Computed values

When WSrBa₂O₆ [C2/m] is calculated with r2SCAN, the average Bader volume per Ba atom is 23.8 Å^3, the average Bader volume per Sr atom is 15.5 Å^3, the average Bader volume per W atom is 8.5 Å^3 and the average Bader volume per O atom is 14.5 Å^3. When CrKSeS [R3m] is calculated with r2SCAN, the me* is 0.60 m_e.